{"compound": "reaction C2H6* → C2H5* + H* on Si-terminated ZrSi2(021) (axes c < a < b)", "method": "rev-vdW-DF2", "remark": "not checked against measurements", "reaction energy (each species adsorbed separately) [eV]": -0.79}
{"compound": "CH2CHCHN(CH2)CH2* → CH2NCH2* + CH2CHCH* on Si-terminated NiSi2(111)", "method": "harmonic transition-state theory on r2SCAN+rVV10//rev-vdW-DF2", "remark": "the same calculation in rev-vdW-DF2 missed its lab check on barriers", "log10 of the forward rate constant in s⁻¹ (200 °C)": -1.4, "log10 of the forward rate constant in s⁻¹ (300 °C)": 1.3, "log10 of the forward rate constant in s⁻¹ (400 °C)": 3.1, "log10 of the backward rate constant in s⁻¹ (300 °C, per site at unit coverages)": -1.2}
{"compound": "RhSi", "space_group": "Pnma", "system": "Ti on Si's site", "method": "PBEsol + defect scattering theory", "remark": "not checked against measurements; only the initial slope, as a whole at.% may add far less", "residual resistivity in the dilute limit (averaged over directions) [μΩ cm per at.%]": 79.8}
{"compound": "In-Ga-Zn oxide (amorphous, 1:3:6 metal atomic ratio)", "system": "O atom (bonded to 1 In, 1 Ga and 2 Zn; 3.81 Å from the defect) at interstitial H (charge -1; as a hydroxyl; nearest metals Zn at 2.5 Å, Ga at 2.5 Å, In at 2.6 Å, Zn at 2.6 Å and Zn at 2.9 Å)", "method": "DFT-r2SCAN", "remark": "not checked against measurements; a learned potential made the glass; metals trap two of the electrons, and in HSE06 such forms are almost never as stable as charge +1; includes a lasting rearrangement of the glass; without the cell's charged background, about 0.2 eV higher per unit of positive charge; with the core hole its sign may differ", "initial-state O 1s binding-energy shift (relative to its element's mean in the defect-free film) [eV]": 0.14, "initial-state O 1s binding-energy shift (relative to the same atom without the defect) [eV]": -0.16}
{"compound": "beta-Si3N4", "space_group": "P63/m", "system": "Mg on Si's site next to interstitial H, charge -1", "method": "DFT-r2SCAN", "remark": "such values missed their lab check", "initial-state N 1s binding-energy shift from the perfect crystal (one atom 1.2 Å from the defect's centre) [eV]": -0.12, "initial-state N 1s binding-energy shift from the perfect crystal (one atom 2.0 Å from the defect's centre) [eV]": -2.09, "initial-state N 1s binding-energy shift from the perfect crystal (one atom 2.3 Å from the defect's centre) [eV]": -2.09, "initial-state Si 2p binding-energy shift from the perfect crystal (one atom 2.5 Å from the defect's centre, the lower in value of 2 sorts there) [eV]": -0.92, "initial-state Si 2p binding-energy shift from the perfect crystal (mean over 2 atoms 2.5 Å from the defect's centre, the higher in value of 2 sorts there) [eV]": -0.26, "initial-state N 1s binding-energy shift from the perfect crystal (one atom 2.5 Å from the defect's centre) [eV]": -0.01}
{"compound": "dangling bond on an N atom bonded to two Si, near Si3N4/polar-Al0.25Ga0.75N interfaces", "system": "2.7 Å into the amorphous Si3N4 from interface 1, the metal face, (0001), of Al0.25Ga0.75N against Si3N4, total charge 0, reaction: N• + H2 → N-H + H", "method": "LC-ωPBE", "remark": "one path at one site in one model; the dangling bond's spin starts on another atom; the released atom ends up bonded, not free; more than one step, with one saddle converged; not checked against measurements", "forward barrier [eV]": 0.31, "reverse barrier [eV]": 2.09}
{"compound": "fluorinated (111) facet of bixbyite In2O3 carrying 3.4 F per square nanometre", "system": "reaction In* + 3 F* + 2 C2H6(g) → In vacancy + InF(C2H5)2(g) + 2 HF(g) at a top In atom (originally bonded to 3 O and 3 F), 1.78 nm² cell", "method": "HSE06-D3(BJ)//r2SCAN+rVV10", "remark": "r2SCAN+rVV10 missed its lab check on which materials etch", "overall reaction energy per atom removed [eV]": 7.39}
{"compound": "gaseous GeBrI3", "system": "name: bromotriiodogermane", "method": "CCSD(T)//ωB97X-D3(BJ)", "remark": "not checked against measurements", "adiabatic ionization energy (the cation is rearranged) [eV]": 9.27, "adiabatic electron affinity [eV]": 2.53}
{"compound": "gaseous MoBr2(CO)4⁻", "system": "doublet, anion of: dibromotetracarbonylmolybdenum", "method": "ωB97X-D3(BJ)", "Hirshfeld charge on the Mo atom [e]": 0.22, "Hirshfeld charge on each Br atom [e]": -0.38, "least positive Hirshfeld charge on one carbonyl ligand [e]": -0.14, "most positive Hirshfeld charge on one carbonyl ligand [e]": -0.09, "Hirshfeld spin population on the Mo atom": 0.58, "Hirshfeld spin population on each Br atom": 0.08}
{"compound": "gallium-doped Si3Ge (P-4m2) containing 7.5×10²⁰ cm⁻³ of substitutional Ga_Si (2.08% of that sublattice)", "system": "ordered alloy, periodic array of neutral dopants, site beside 2 Si and 2 Ge, at the undoped r2SCAN lattice, site symmetry mm2, no spin-orbit coupling", "method": "TASK on r2SCAN geometries", "remark": "not checked against measurements; another form is close in energy, and other methods may prefer it", "shift of the valence band edge on doping (aligned at the host's cores) [eV]": 0.121, "spectral weight kept by the valence band edge [%]": 97, "share of the valence band edge on Ga [%]": 3.5, "shift of the conduction band edge on doping (aligned at the host's cores) [eV]": 0.066, "spectral weight kept by the conduction band edge [%]": 98, "share of the conduction band edge on Ga [%]": 1.1}
{"compound": "W", "space_group": "Im-3m", "system": "Ga on W's site at the top of the slip by 1/2[11-1] on (112)", "method": "DFT-r2SCAN", "remark": "not checked against measurements", "segregation energy (on the site nearest the fault plane, negative if bound) [eV]": -1.007}
{"compound": "single gas-phase pair of neutral Mn and In atoms", "system": "lowest electronic state found, classical scattering by the repulsive part of the potential, by centre-of-mass energy", "method": "scalar-relativistic PBE0", "remark": "not checked against measurements", "momentum-transfer cross section (at 100 eV) [Å²]": 4.48, "momentum-transfer cross section (at 300 eV) [Å²]": 2.69, "momentum-transfer cross section (at 1000 eV) [Å²]": 1.43, "momentum-transfer cross section (at 3000 eV) [Å²]": 0.761}
{"compound": "rutile TiO2 with 2 Sc for Ti and 1 O vacancy in 8 formula units", "system": "lowest arrangement found, (110) film at -2% biaxial strain, space group Imm2, the ideal rutile cell's axes a ≤ b", "method": "DFT (LDA)", "remark": "the same calculation in r2SCAN+rVV10 missed its lab check; for one orientation of the dopants; r2SCAN+rVV10 missed a lab check of how strain shifts anatase's soft mode; undoped rutile TiO2 comes out much too soft", "soft-mode frequency along a [cm-1]": 271, "soft-mode frequency along b [cm-1]": 271, "soft-mode frequency along c [cm-1]": 274, "soft-mode share of the ionic permittivity along a": 0.24, "soft-mode share of the ionic permittivity along b": 0.24, "soft-mode share of the ionic permittivity along c": 0.11}
{"compound": "a-InZnO (In:Zn = 1:5)", "system": "O atom (bonded to 1 In and 3 Zn; 2.89 Å from the defect) (the higher in shift of 2 such) at an O vacancy holding one H (charge +1; as H on metal; the missing O was bonded to 1 In and 4 Zn; nearest metals Zn at 1.8 Å, Zn at 2.2 Å, In at 2.2 Å, Zn at 2.6 Å and Zn at 2.7 Å)", "method": "DFT-r2SCAN", "remark": "not checked against measurements; a learned potential made the glass; without the cell's charged background, about 0.2 eV higher per unit of positive charge; with the core hole its sign may differ", "initial-state O 1s binding-energy shift (relative to its element's mean in the defect-free film) [eV]": 0.30, "initial-state O 1s binding-energy shift (relative to the same atom without the defect) [eV]": 0.01}
{"compound": "interstitial O in amorphous In-Zn oxide (In:Zn = 5:1)", "system": "at a site where it rests at charge 0 as a peroxide ion, with O bonded to In at 2.24 Å, In at 2.26 Å, In at 2.48 Å, and O bonded to Zn at 1.99 Å, In at 2.16 Å, In at 2.47 Å, Fermi level at the conduction band minimum, against ½O2", "method": "DFT-r2SCAN", "remark": "a learned potential made the glass; not checked against measurements, and a related check on crystals missed; one site in one model", "formation energy (charge 0) [eV]": 0.52, "formation energy (charge -2) [eV]": -0.41}
{"compound": "structurally rearranged OH-functionalized amorphous InGaZnO4 surface following OH-to-Br ligand exchange at 3.4 nm⁻²", "system": "reaction OH(surface) + 1/2 Br2(g) → Br(surface) + 1/2 O2(g) + 1/2 H2(g), 1.16 nm² cell", "method": "r2SCAN+rVV10", "remark": "not checked against measurements; a rebuilt layer, which a real surface needn't reach; one patch of a glass that a learned potential made", "mean reaction energy (from zero up to this coverage) [eV]": 1.15}
{"compound": "bare m-HfO2(001) surface", "system": "ordered monolayer of the phosphonic acid C10H6F17O3P (R-PO(OH)2 → RPO3H* + H*, R = 1H,1H,2H,2H-perfluorodecyl, H* on a surface anion), 3.79 molecules per nm², 1 per cell", "method": "rev-vdW-DF2", "remark": "this kind of calculation missed its lab check; such changes were mostly too negative; includes a rearrangement of the surface", "change in work function on coating (the step in the vacuum level, with no band bending) [eV]": 0.12}
{"compound": "reaction Ir(cod)* → Ir(cyclo[CCH2CH2CHCHCH2CH2CH])* + H* on Si-terminated IrSi(011) (axes b < a < c)", "system": "cod: 1,5-cyclooctadiene", "method": "harmonic transition-state theory on RPBE//rev-vdW-DF2", "log10 of the forward rate constant in s⁻¹ (200 °C)": -4.1, "log10 of the forward rate constant in s⁻¹ (300 °C)": -1.2, "log10 of the forward rate constant in s⁻¹ (400 °C)": 0.9, "log10 of the backward rate constant in s⁻¹ (300 °C, per site at unit coverages)": 2.9}
{"compound": "N2* → 2 N* on B-precovered Mo(110) (23.2 B/nm²)", "system": "1.12 nm² cell", "method": "rev-vdW-DF2", "N-N distance in the transition state (breaking bond) [Å]": 1.76, "magnitude of the transition state's imaginary frequency (rigid slab) [cm-1]": 315, "net Bader charge on the adsorbate in the transition state [e]": -3.08, "zero-point correction to the forward barrier [eV]": -0.05}
{"compound": "clean (0001)-oriented α-Al2O3 surface", "system": "surface Al atom (bonded to 3 O, and to Cl of the adsorbate; 0.5 Å above the adsorbate-free surface's top heavy atom) beside the adsorbed product of the step SiMe3Cl → SiMe3* + Cl*, coverage 0.73 per nm²", "method": "PBEsol ΔSCF on r2SCAN+rVV10 geometries", "remark": "its lab check passed, but had no case like this; its calibration, in a metal, may not carry over; the product may have lower forms", "core-level Al 2p3/2 binding energy (from the vacuum level of the adsorbate-free surface, calibrated to one measured line) [eV]": 77.80}
{"compound": "elementary step CH3C(CH)O* + * → CH3CCH* + O* on CoSi2(111) with Si termination", "method": "rev-vdW-DF2", "C-O distance in the transition state (breaking bond) [Å]": 1.92, "magnitude of the transition state's imaginary frequency (rigid slab) [cm-1]": 335, "net Bader charge on the adsorbate in the transition state [e]": -2.00, "zero-point correction to the forward barrier [eV]": -0.06}
{"compound": "alpha-quartz SiO2", "space_group": "P3221", "system": "F on O's site next to a vacancy of O, in its lowest form at each charge", "method": "DD-r2SCAN", "remark": "not checked against measurements", "relaxation volume (charge +1, Fermi level at the valence band top) [Å³]": -14.9, "relaxation volume (charge +1, Fermi level at the conduction band bottom) [Å³]": 5.8, "slope of the formation energy with tensile biaxial strain in the (001) plane (charge +1, Fermi level at the valence band top) [meV/%]": 66, "slope of the formation energy with tensile strain under uniaxial stress along [100] (charge +1, Fermi level at the valence band top, minimum over orientations) [meV/%]": 2, "slope of the formation energy with tensile strain under uniaxial stress along [100] (charge +1, Fermi level at the valence band top, maximum over orientations) [meV/%]": 62}
{"compound": "aqueous-phase reaction of H2O with Si(OH)3-SiH3 (Si cluster model) that breaks the Si-Si bond", "system": "2 further explicit waters, in pure water, associative path", "method": "DLPNO-CCSD(T)/CBS//B3LYP-D4 plus ωB97M-V/SMD solvation", "remark": "this method missed its lab check; the change with temperature is unreliable", "log10 of the Eyring rate per bond in s⁻¹ (80 °C, in pure water)": -4.8, "log10 of the Eyring rate per bond in s⁻¹ (160 °C, in pure water)": -3.5}
{"compound": "amorphous Ga2O3 (a-Ga2O3)", "system": "O atom (bonded to 3 Ga; 3.03 Å from the defect) at an O vacancy (charge +2; the missing O was bonded to 3 Ga; nearest metals Ga at 2.3 Å, Ga at 2.4 Å, Ga at 2.7 Å, Ga at 3.0 Å and Ga at 3.3 Å)", "method": "DFT-r2SCAN", "remark": "such values missed their lab check; a learned potential made the glass", "quadrupole coupling C_Q of ¹⁷O [MHz]": 4.27, "field-gradient asymmetry η": 0.36}